Relaxed structures from a DFT study of the etch step (*O)3SiF + HF(g) → (*O)2SiF2 + *OH (HF breaking the Si-O back bond, with a neighbouring group of the surface as the proton's relay) on α-cristobalite SiO2(101) with 4.9 NH2 per nm²

They can include metastable forms, forms that only their symmetry keeps from distorting, and reference structures, such as a clean host or a free molecule. Many lattices were held, and may come from another functional. Learned potentials proposed many of the starting structures, and made any amorphous part.

A slab (2 F, 23 H, 7 N, 56 O and 32 Si atoms), relaxed in r2SCAN+rVV10 with the first 40 atoms held:
120
Lattice="12.8567 0 0 -2.0524 12.6918 0 0 0 22.5" pbc="T T F"
H 7.08 2.814 6
H 3.353 5.987 6
H -0.375 9.16 6
H 8.755 12.333 6
H 1.73 0.184 6.474
H 10.859 3.357 6.474
H 7.132 6.53 6.474
H 3.405 9.703 6.474
O 5.86 1.102 7.332
O 2.133 4.275 7.332
O 11.262 7.448 7.332
O 7.535 10.621 7.332
Si 6.589 2.542 7.355
Si 2.862 5.715 7.355
Si -0.866 8.888 7.355
Si 8.264 12.061 7.355
Si 2.254 0.295 7.843
O 9.267 0.518 7.774
Si 11.383 3.467 7.843
O 5.539 3.691 7.774
Si 7.656 6.64 7.843
O 1.812 6.864 7.774
Si 3.929 9.813 7.843
O 10.941 10.037 7.774
O 0 2.816 7.898
O 9.129 5.989 7.898
O 5.402 9.162 7.898
O 1.675 12.335 7.898
Si 5.232 0.017 8.345
O 2.383 1.84 8.29
Si 1.505 3.19 8.345
O 11.512 5.013 8.29
Si 10.634 6.363 8.345
O 7.785 8.186 8.29
Si 6.907 9.536 8.345
O 4.058 11.358 8.29
O 7.806 2.577 8.414
O 4.078 5.75 8.414
O 0.351 8.923 8.414
O 9.481 12.096 8.414
Si 9.105 1.722 8.849
Si 1.643 8.066 8.843
Si 10.78 11.24 8.847
O 10.41 2.673 8.868
Si 5.376 4.893 8.852
O 6.68 5.849 8.868
O 2.958 9.01 8.87
O -0.772 12.193 8.867
O 5.268 0.654 9.829
O 1.552 3.825 9.824
O 10.704 6.991 9.823
O 6.941 10.118 9.861
O 8.907 1.148 10.347
O 1.371 7.498 10.33
O 10.572 10.67 10.341
O 5.176 4.326 10.352
Si 4.68 0.343 11.3
O 0.206 2.13 11.311
Si 0.973 3.554 11.302
O 9.347 5.31 11.312
Si 10.121 6.731 11.299
O 1.938 11.572 11.259
O 5.625 8.422 11.386
Si 6.406 9.84 11.357
O 9.105 7.93 11.644
O 3.628 1.486 11.724
O -0.061 4.735 11.674
Si 9.507 1.31 11.843
O 3.477 6.93 11.766
Si 2.009 7.609 11.804
Si -1.679 10.82 11.833
O 5.358 11.01 11.756
O 10.974 0.65 11.94
O 7.258 3.827 11.924
Si 5.764 4.423 11.856
O -0.197 10.184 11.894
O 9.615 2.852 12.31
Si 4.943 7.311 12.331
O 2.19 9.15 12.285
Si 1.317 10.525 12.346
O -1.563 12.366 12.3
O 5.901 0.383 12.372
Si 12.492 1.051 12.376
O 2.184 3.57 12.369
Si 8.768 4.235 12.377
O 5.825 5.965 12.379
O 11.317 6.755 12.386
O 7.582 9.854 12.462
O 8.51 0.51 12.844
Si 3.455 2.677 12.832
O 4.809 3.572 12.839
Si -0.248 5.875 12.819
Si 8.93 9.024 12.836
O 10.21 10.021 12.843
Si 5.168 12.249 12.766
O 1.078 6.816 12.861
N -0.183 1.715 13.935
N 8.937 4.905 13.933
N 4.786 7.958 13.944
H 4.152 8.758 13.937
N 1.369 11.112 13.939
H -0.37 2.708 14.055
H 8.703 5.891 14.056
H 0.876 11.976 14.128
F 4.916 11.663 14.219
N -0.507 5.171 14.342
N 8.78 8.25 14.336
N 3.142 2.147 14.4
H 2.255 11.115 14.428
H 2.194 1.885 14.64
H 11.381 5.088 14.632
H 4.371 7.275 14.575
H 12.293 1.198 14.717
H 8.602 4.372 14.724
H 9.632 8.161 14.874
H 5.849 8.549 14.95
H 8.009 8.524 14.944
H 3.843 1.776 15.019
H 0.103 5.388 15.114
F 6.386 8.919 15.688

A slab (2 F, 23 H, 7 N, 56 O and 32 Si atoms), relaxed in r2SCAN+rVV10 with the first 40 atoms held:
120
Lattice="12.8567 0 0 -2.0524 12.6918 0 0 0 22.5" pbc="T T F"
H 7.08 2.814 6
H 3.353 5.987 6
H -0.375 9.16 6
H 8.755 12.333 6
H 1.73 0.184 6.474
H 10.859 3.357 6.474
H 7.132 6.53 6.474
H 3.405 9.703 6.474
O 5.86 1.102 7.332
O 2.133 4.275 7.332
O 11.262 7.448 7.332
O 7.535 10.621 7.332
Si 6.589 2.542 7.355
Si 2.862 5.715 7.355
Si -0.866 8.888 7.355
Si 8.264 12.061 7.355
Si 2.254 0.295 7.843
O 9.267 0.518 7.774
Si 11.383 3.467 7.843
O 5.539 3.691 7.774
Si 7.656 6.64 7.843
O 1.812 6.864 7.774
Si 3.929 9.813 7.843
O 10.941 10.037 7.774
O 0 2.816 7.898
O 9.129 5.989 7.898
O 5.402 9.162 7.898
O 1.675 12.335 7.898
Si 5.232 0.017 8.345
O 2.383 1.84 8.29
Si 1.505 3.19 8.345
O 11.512 5.013 8.29
Si 10.634 6.363 8.345
O 7.785 8.186 8.29
Si 6.907 9.536 8.345
O 4.058 11.358 8.29
O 7.806 2.577 8.414
O 4.078 5.75 8.414
O 0.351 8.923 8.414
O 9.481 12.096 8.414
Si 5.376 4.891 8.843
Si 10.778 11.242 8.847
Si 9.099 1.709 8.87
O 10.404 2.672 8.866
O 6.68 5.85 8.871
Si 1.654 8.068 8.852
O 2.963 9.013 8.869
O -0.773 12.191 8.869
O 5.263 0.684 9.802
O 1.564 3.807 9.832
O 10.658 6.987 9.841
O 6.882 10.263 9.779
O 10.564 10.657 10.34
O 8.903 1.124 10.366
O 5.154 4.345 10.351
O 1.508 7.493 10.365
O 5.871 8.329 11.187
Si 4.924 0.286 11.334
O 0.321 2.021 11.315
Si 1.071 3.454 11.325
O 9.531 5.129 11.308
Si 10.204 6.596 11.338
Si 6.431 9.875 11.264
O 2.123 11.53 11.292
O 7.323 3.795 11.771
Si 5.83 4.377 11.815
O 0.032 4.603 11.778
O -0.124 10.204 11.784
Si -1.633 10.76 11.813
O 11.014 0.597 11.86
Si 9.493 1.158 11.881
O 3.85 1.383 11.869
Si 2.091 7.642 11.865
O 9.101 7.648 11.89
O 5.267 10.782 11.873
O 3.62 7.072 11.975
O 6.263 0.31 12.187
Si 5.174 7.318 12.198
O 7.772 9.914 12.155
O 2.322 3.471 12.34
Si 8.816 4.098 12.336
O 5.95 5.931 12.35
O 11.456 6.68 12.35
Si 1.357 10.564 12.344
Si 12.505 0.982 12.365
O 9.597 2.697 12.409
O 2.188 9.16 12.379
O -1.582 12.272 12.38
Si -0.129 5.808 12.849
Si 8.945 9.003 12.756
O 10.327 9.836 12.806
O 8.63 0.291 12.919
Si 3.595 2.619 12.879
O 4.916 3.578 12.864
O 1.204 6.735 12.863
Si 5.263 11.986 13.056
N 5.473 8.13 13.826
H 5.316 9.159 13.836
N -0.209 1.674 13.918
N 8.865 4.805 13.899
N 1.25 11.182 13.923
H -0.392 2.669 14.023
H 8.357 5.677 13.995
H 6.498 8.059 14.067
F 6.118 10.882 14.093
H 0.565 11.916 14.056
N 8.364 8.546 14.326
F 4.192 12.032 14.311
N -0.415 5.202 14.409
H 2.127 11.461 14.352
N 3.245 2.203 14.484
H 4.937 7.722 14.591
H 12.257 1.172 14.703
H 2.284 1.941 14.67
H 8.618 4.193 14.667
H 11.481 5.14 14.717
H 8.999 7.982 14.881
H 8.107 9.365 14.874
H 3.893 1.628 15.004
H 0.219 5.399 15.167

A slab (2 F, 23 H, 7 N, 56 O and 32 Si atoms), relaxed in r2SCAN+rVV10 with the first 40 atoms held:
120
Lattice="12.8567 0 0 -2.0524 12.6918 0 0 0 22.5" pbc="T T F"
H 7.08 2.814 6
H 3.353 5.987 6
H -0.375 9.16 6
H 8.755 12.333 6
H 1.73 0.184 6.474
H 10.859 3.357 6.474
H 7.132 6.53 6.474
H 3.405 9.703 6.474
O 5.86 1.102 7.332
O 2.133 4.275 7.332
O 11.262 7.448 7.332
O 7.535 10.621 7.332
Si 6.589 2.542 7.355
Si 2.862 5.715 7.355
Si -0.866 8.888 7.355
Si 8.264 12.061 7.355
Si 2.254 0.295 7.843
O 9.267 0.518 7.774
Si 11.383 3.467 7.843
O 5.539 3.691 7.774
Si 7.656 6.64 7.843
O 1.812 6.864 7.774
Si 3.929 9.813 7.843
O 10.941 10.037 7.774
O 0 2.816 7.898
O 9.129 5.989 7.898
O 5.402 9.162 7.898
O 1.675 12.335 7.898
Si 5.232 0.017 8.345
O 2.383 1.84 8.29
Si 1.505 3.19 8.345
O 11.512 5.013 8.29
Si 10.634 6.363 8.345
O 7.785 8.186 8.29
Si 6.907 9.536 8.345
O 4.058 11.358 8.29
O 7.806 2.577 8.414
O 4.078 5.75 8.414
O 0.351 8.923 8.414
O 9.481 12.096 8.414
Si 5.376 4.893 8.836
Si 1.653 8.068 8.848
Si 10.777 11.242 8.847
Si 9.102 1.714 8.856
O 10.405 2.676 8.865
O 6.679 5.851 8.873
O 2.96 9.013 8.869
O -0.774 12.191 8.867
O 5.271 0.631 9.836
O 1.555 3.82 9.829
O 10.647 6.977 9.843
O 6.95 10.204 9.81
O 8.892 1.126 10.338
O 5.138 4.325 10.327
O 10.554 10.66 10.337
O 1.483 7.485 10.353
O 5.574 8.541 11.235
O 1.769 11.637 11.231
Si 4.674 0.33 11.31
O 0.234 2.123 11.332
Si 0.991 3.551 11.314
O 9.379 5.215 11.339
Si 10.095 6.663 11.324
Si 6.303 10.031 11.273
O 3.69 1.569 11.685
O -0.04 4.742 11.68
O 5.304 11.184 11.675
Si 9.48 1.176 11.846
O 7.241 3.808 11.849
Si 5.768 4.439 11.802
O 9.014 7.796 11.751
Si -1.728 10.801 11.84
O 10.997 0.611 11.865
Si 2.009 7.682 11.867
O -0.267 10.13 11.944
O 3.504 7.051 12.061
O 5.908 6.029 12.22
Si 5.056 7.386 12.193
O 9.574 2.733 12.334
O 2.148 9.229 12.29
Si 1.239 10.582 12.35
O -1.579 12.336 12.325
O 5.801 0.258 12.44
Si 12.48 1.032 12.364
O 2.193 3.589 12.392
Si 8.754 4.114 12.355
O 11.294 6.729 12.402
O 7.507 9.905 12.362
O 8.587 0.305 12.835
Si 3.495 2.715 12.822
O 4.8 3.697 12.846
Si -0.246 5.878 12.822
Si 8.808 9.044 12.758
O 10.11 9.997 12.819
O 1.049 6.858 12.869
Si 5.084 12.223 13.074
N -0.234 1.684 13.932
N 5.377 8.088 13.861
H 5.089 9.09 13.912
N 1.292 11.172 13.944
N 8.846 4.741 13.952
F 4.903 10.786 13.96
H -0.408 2.679 14.055
H 8.257 5.547 14.131
H 6.406 8.073 14.06
H 0.794 12.039 14.112
N 8.404 8.372 14.309
N 3.235 2.163 14.398
N -0.493 5.18 14.35
H 2.209 11.234 14.371
F 6.925 0.297 14.533
H 2.302 1.857 14.642
H 4.906 7.576 14.605
H 9.059 7.664 14.628
H 12.221 1.167 14.702
H 8.676 4.053 14.678
H 11.41 5.107 14.679
H 3.96 1.66 14.889
H 8.34 9.071 15.044
H 0.163 5.327 15.1

A slab (2 F, 23 H, 7 N, 56 O and 32 Si atoms), relaxed in r2SCAN+rVV10 with the first 40 atoms held:
120
Lattice="12.8567 0 0 -2.0524 12.6918 0 0 0 22.5" pbc="T T F"
H 7.08 2.814 6
H 3.353 5.987 6
H -0.375 9.16 6
H 8.755 12.333 6
H 1.73 0.184 6.474
H 10.859 3.357 6.474
H 7.132 6.53 6.474
H 3.405 9.703 6.474
O 5.86 1.102 7.332
O 2.133 4.275 7.332
O 11.262 7.448 7.332
O 7.535 10.621 7.332
Si 6.589 2.542 7.355
Si 2.862 5.715 7.355
Si -0.866 8.888 7.355
Si 8.264 12.061 7.355
Si 2.254 0.295 7.843
O 9.267 0.518 7.774
Si 11.383 3.467 7.843
O 5.539 3.691 7.774
Si 7.656 6.64 7.843
O 1.812 6.864 7.774
Si 3.929 9.813 7.843
O 10.941 10.037 7.774
O 0 2.816 7.898
O 9.129 5.989 7.898
O 5.402 9.162 7.898
O 1.675 12.335 7.898
Si 5.232 0.017 8.345
O 2.383 1.84 8.29
Si 1.505 3.19 8.345
O 11.512 5.013 8.29
Si 10.634 6.363 8.345
O 7.785 8.186 8.29
Si 6.907 9.536 8.345
O 4.058 11.358 8.29
O 7.806 2.577 8.414
O 4.078 5.75 8.414
O 0.351 8.923 8.414
O 9.481 12.096 8.414
Si 9.104 1.721 8.847
Si 5.375 4.891 8.847
Si 10.78 11.241 8.846
O 10.408 2.676 8.867
O 6.683 5.84 8.867
Si 1.65 8.066 8.852
O 2.958 9.016 8.868
O -0.772 12.194 8.866
O 5.272 0.652 9.829
O 1.542 3.821 9.827
O 10.66 6.99 9.833
O 6.925 10.157 9.839
O 8.91 1.146 10.343
O 5.149 4.292 10.329
O 10.574 10.668 10.339
O 1.454 7.502 10.355
Si 4.636 0.391 11.282
O 0.13 2.174 11.312
Si 0.938 3.575 11.298
O 9.271 5.336 11.327
Si 10.077 6.74 11.313
O 5.818 8.231 11.266
Si 6.333 9.773 11.291
O 1.906 11.619 11.306
O 3.521 1.522 11.596
O 5.089 10.763 11.629
O -0.072 4.782 11.65
O 9.069 7.932 11.715
Si 9.49 1.319 11.837
Si 5.742 4.36 11.83
Si -1.699 10.854 11.836
O 7.23 3.727 11.873
O 3.519 7.006 11.947
Si 2.041 7.652 11.855
O -0.224 10.208 11.937
O 10.941 0.638 11.984
H 4.438 10.368 12.224
O 9.636 2.876 12.27
Si 8.715 4.206 12.343
O 2.159 9.201 12.32
O -1.573 12.407 12.27
O 5.799 0.558 12.394
Si 12.461 1.073 12.378
O 2.133 3.575 12.388
O 5.85 5.88 12.361
O 11.279 6.759 12.394
Si 5.061 7.296 12.356
O 7.519 9.954 12.387
Si 1.289 10.574 12.394
O 8.469 0.57 12.847
Si 3.408 2.645 12.771
O 4.768 3.525 12.812
Si -0.259 5.907 12.806
Si 8.844 9.117 12.793
O 10.136 10.097 12.836
O 1.055 6.856 12.868
Si 6.991 0.466 13.435
N 5.094 8.111 13.847
N -0.183 1.726 13.938
N 8.805 4.839 13.932
N 1.387 11.18 13.972
H -0.379 2.714 14.078
H 8.319 5.722 14.066
H 1.24 12.171 14.139
N 3.19 1.915 14.291
N -0.517 5.184 14.327
H 6.006 8.29 14.253
N 8.548 8.404 14.327
F 4.812 11.839 14.297
F 6.81 1.644 14.484
H 2.227 1.809 14.594
H 11.37 5.097 14.611
H 4.433 7.848 14.563
H 2.108 10.821 14.581
H 12.345 1.189 14.729
H 8.517 4.202 14.666
H 9.304 7.821 14.67
H 3.8 2.177 15.051
H 0.075 5.437 15.103
H 8.298 9.052 15.066

A slab (2 F, 23 H, 7 N, 56 O and 32 Si atoms), relaxed in r2SCAN+rVV10 with the first 40 atoms held:
120
Lattice="12.8567 0 0 -2.0524 12.6918 0 0 0 22.5" pbc="T T F"
H 7.08 2.814 6
H 3.353 5.987 6
H -0.375 9.16 6
H 8.755 12.333 6
H 1.73 0.184 6.474
H 10.859 3.357 6.474
H 7.132 6.53 6.474
H 3.405 9.703 6.474
O 5.86 1.102 7.332
O 2.133 4.275 7.332
O 11.262 7.448 7.332
O 7.535 10.621 7.332
Si 6.589 2.542 7.355
Si 2.862 5.715 7.355
Si -0.866 8.888 7.355
Si 8.264 12.061 7.355
Si 2.254 0.295 7.843
O 9.267 0.518 7.774
Si 11.383 3.467 7.843
O 5.539 3.691 7.774
Si 7.656 6.64 7.843
O 1.812 6.864 7.774
Si 3.929 9.813 7.843
O 10.941 10.037 7.774
O 0 2.816 7.898
O 9.129 5.989 7.898
O 5.402 9.162 7.898
O 1.675 12.335 7.898
Si 5.232 0.017 8.345
O 2.383 1.84 8.29
Si 1.505 3.19 8.345
O 11.512 5.013 8.29
Si 10.634 6.363 8.345
O 7.785 8.186 8.29
Si 6.907 9.536 8.345
O 4.058 11.358 8.29
O 7.806 2.577 8.414
O 4.078 5.75 8.414
O 0.351 8.923 8.414
O 9.481 12.096 8.414
Si 9.106 1.721 8.849
Si 5.377 4.894 8.849
O 10.41 2.674 8.867
O 6.682 5.847 8.867
Si 1.647 8.064 8.851
O 2.954 9.018 8.866
Si 10.778 11.236 8.852
O -0.773 12.192 8.868
O 5.239 0.639 9.842
O 1.54 3.843 9.815
O 10.683 7.006 9.82
O 6.95 10.17 9.827
O 8.91 1.155 10.349
O 5.181 4.323 10.349
O 1.438 7.471 10.338
O 10.573 10.655 10.346
Si 4.681 0.384 11.336
O 0.214 2.166 11.326
Si 0.951 3.604 11.291
O 9.305 5.36 11.322
Si 10.088 6.776 11.296
O 5.562 8.516 11.319
Si 6.362 9.919 11.302
O 1.908 11.639 11.39
O 9.065 7.975 11.636
O 3.644 1.561 11.742
O -0.096 4.775 11.651
O 5.342 11.121 11.663
Si 9.506 1.344 11.843
Si 5.771 4.503 11.845
Si 2.027 7.643 11.836
Si -1.7 10.821 11.848
O 3.501 6.986 11.928
O 10.975 0.694 11.955
O 7.239 3.849 11.958
O -0.236 10.151 11.954
O 9.615 2.895 12.28
O 2.18 3.664 12.342
O 5.887 6.054 12.288
O 2.152 9.193 12.259
O -1.581 12.377 12.266
O 5.904 0.448 12.399
Si 12.501 1.069 12.374
Si 8.755 4.265 12.38
O 11.289 6.801 12.376
Si 5.006 7.412 12.367
O 7.549 9.945 12.392
Si 1.268 10.554 12.417
Si 3.464 2.785 12.782
Si -0.273 5.917 12.797
Si 8.863 9.087 12.805
Si 5.173 12.294 12.755
O 8.511 0.561 12.855
O 4.772 3.727 12.86
O 1.047 6.855 12.861
O 10.164 10.052 12.874
N -0.126 1.707 13.939
N 8.959 4.915 13.942
N 5.182 8.057 13.938
N 1.247 11.199 13.972
H -0.31 2.697 14.087
H 8.759 5.905 14.076
H 4.846 9 14.099
F 4.993 11.597 14.164
N -0.52 5.18 14.316
N 8.606 8.336 14.312
H 2.302 1.671 14.42
N 3.203 2.153 14.376
H 2.003 11.748 14.374
H 11.357 5.033 14.547
H 7.638 8.302 14.615
H 12.394 1.172 14.728
H 8.613 4.381 14.729
H 4.918 7.471 14.718
H 0.718 10.742 14.698
H 4.268 1.163 14.947
H 3.173 2.888 15.077
H -0.019 5.552 15.11
H 9.225 8.548 15.079
F 4.898 0.516 15.354

A slab (2 F, 23 H, 7 N, 56 O and 32 Si atoms), relaxed in r2SCAN+rVV10 with the first 40 atoms held:
120
Lattice="12.8567 0 0 -2.0524 12.6918 0 0 0 22.5" pbc="T T F"
H 7.08 2.814 6
H 3.353 5.987 6
H -0.375 9.16 6
H 8.755 12.333 6
H 1.73 0.184 6.474
H 10.859 3.357 6.474
H 7.132 6.53 6.474
H 3.405 9.703 6.474
O 5.86 1.102 7.332
O 2.133 4.275 7.332
O 11.262 7.448 7.332
O 7.535 10.621 7.332
Si 6.589 2.542 7.355
Si 2.862 5.715 7.355
Si -0.866 8.888 7.355
Si 8.264 12.061 7.355
Si 2.254 0.295 7.843
O 9.267 0.518 7.774
Si 11.383 3.467 7.843
O 5.539 3.691 7.774
Si 7.656 6.64 7.843
O 1.812 6.864 7.774
Si 3.929 9.813 7.843
O 10.941 10.037 7.774
O 0 2.816 7.898
O 9.129 5.989 7.898
O 5.402 9.162 7.898
O 1.675 12.335 7.898
Si 5.232 0.017 8.345
O 2.383 1.84 8.29
Si 1.505 3.19 8.345
O 11.512 5.013 8.29
Si 10.634 6.363 8.345
O 7.785 8.186 8.29
Si 6.907 9.536 8.345
O 4.058 11.358 8.29
O 7.806 2.577 8.414
O 4.078 5.75 8.414
O 0.351 8.923 8.414
O 9.481 12.096 8.414
Si 9.105 1.721 8.848
Si 10.774 11.239 8.847
O 10.41 2.673 8.866
Si 5.377 4.892 8.851
O 6.68 5.848 8.866
Si 1.65 8.067 8.852
O 2.955 9.022 8.868
O -0.77 12.185 8.87
O 5.266 0.631 9.842
O 1.551 3.819 9.826
O 10.681 7.001 9.823
O 6.95 10.166 9.827
O 8.904 1.144 10.343
O 5.176 4.309 10.342
O 10.521 10.678 10.34
O 1.451 7.513 10.359
Si 4.678 0.408 11.327
O 0.214 2.144 11.342
Si 0.966 3.579 11.307
O 9.31 5.328 11.309
Si 10.085 6.747 11.297
O 5.589 8.49 11.331
Si 6.373 9.901 11.303
O 1.857 11.671 11.354
O -0.074 4.769 11.636
O 9.054 7.939 11.648
O 3.665 1.595 11.708
O 5.336 11.089 11.664
Si 9.502 1.323 11.836
Si 5.76 4.461 11.845
O -0.254 10.157 11.846
Si -1.731 10.816 11.829
O 10.969 0.659 11.938
O 7.239 3.821 11.94
Si 2.023 7.651 11.866
O 3.502 7.023 11.967
O 9.616 2.869 12.282
O 5.874 6.017 12.283
O 2.118 9.207 12.341
Si 1.234 10.558 12.339
O -1.587 12.357 12.313
O 5.884 0.402 12.415
Si 12.481 1.059 12.389
O 2.165 3.632 12.383
Si 8.75 4.24 12.371
O 11.282 6.766 12.381
Si 5.03 7.391 12.383
O 7.569 9.942 12.384
O 8.501 0.538 12.842
Si -0.273 5.89 12.798
Si 8.866 9.06 12.809
Si 5.167 12.265 12.751
Si 3.448 2.753 12.851
O 4.781 3.68 12.86
O 1.034 6.853 12.867
O 10.179 10.014 12.87
N 8.945 4.897 13.931
N 1.205 11.222 13.945
N -0.207 1.71 13.952
N 5.249 8.019 13.957
H 0.549 12.003 13.995
H -0.363 2.71 14.071
H 8.762 5.89 14.062
H 4.955 8.972 14.136
F 5.009 11.571 14.165
N -0.528 5.149 14.307
N 8.611 8.322 14.32
N 3.123 2.175 14.395
H 2.156 1.969 14.615
H 11.359 5.061 14.595
H 7.634 8.225 14.582
H 0.918 10.547 14.649
H 12.253 1.205 14.733
H 8.587 4.374 14.719
H 4.978 7.431 14.734
H 3.78 1.619 14.928
H 2.331 12.065 14.85
H 0.081 5.359 15.083
H 9.171 8.61 15.109
F 2.727 12.642 15.519
